{"compound": "gold", "space_group": "Fm-3m", "system": "free-standing (111) slab, 0.71 nm thick,, slab of 3 atomic layers, ordered N adlayer (6.8 atoms/nm²) on the top surface", "method": "PBEsol on rescaled r²SCAN geometries", "remark": "not checked against measurements", "surface binding energy per adsorbed N atom with respect to ½ N2 (negative if favourable, not ZPE-corrected) [eV]": 2.45}